ordered AgBTe0.5SSe0.5 (C2, No. 5) | HSE06 (remark: doubtful: the cell and its end members may not have kept one structure) | energy of mixing from Ag2B2S3Se and Ag2B2Te3Se in the C2 structure: 3.328 meV/atom